crystal; symmetry; case; theory; result
YFeB2O6; P-31c; -; r²SCAN+U; "calculated density 4.18 g/cm^3; formation energy with respect to competing phases 24 meV per atom"
Cs3P11; R32; -; HSE06; calculated Eg 2.69 eV
Mn3Y3LiGe2; P-62m; -; r2SCAN; formation energy per atom -0.48 eV atom⁻¹
RhPSe; P213; -; DD-r²SCANH with spin-orbit coupling; DD-r²SCANH direct–fundamental gap difference Eg,dir − Eg 0.31 eV
AlP3O9; P-3c1; -; DD-r²SCANH; calculated Eg 10.55 eV
ReMnPb2O6; P2/c; -; r²SCAN+U; "calculated density 9.44 g/cm^3; formation energy with respect to competing phases 10 meV per atom"
WCoTlKO6; Imm2; -; r²SCAN+U; magnetization M 0.00 μB/atom
AuAgF6; P21/c; -; HSE06; "calculated Eg^dir 1.62 eV; calculated band-gap energy (incl. SOC) 1.48 eV"
Cr2PbO4; Fd-3m; -; PBE; formation energy per atom -1.61 eV atom⁻¹
RhCaLiCl6; P-31c; element: Li; r2SCAN; "average binding energy of the Li atoms 4.55 eV atom⁻¹; average voltage for full Li extraction 4.55 V; volume expansion on Li insertion, relative to the empty host 2.7 %; energy of the fully Li-extracted structure relative to competing phases 111 meV per atom; average deinsertion voltage Vav (100% of Li removed) 4.55 V"
RbSmTe2; R-3m; -; PBEsol; Hubbard-I f-to-conduction-band excitation energy 6.6 eV
Os4ThB4; P42/n; -; r2SCAN; formation energy per atom -0.48 eV atom⁻¹
Be2SiON2; Pmc21; -; r2SCAN; "calculated density 3.17 g/cm^3; formation energy with respect to competing phases 27 meV per atom; cohesive energy Ec 6.01 eV atom⁻¹"
RhBaGe3; I4mm; -; r2SCAN; formation energy per atom -0.59 eV atom⁻¹
InSr2SbO6; P21/c; -; r2SCAN; average volume per atom 13.4 Å³/atom
HfCu2Tl2Se4; P42/mcm; -; r²SCAN+rVV10; average volume per atom 24.8 Å³/atom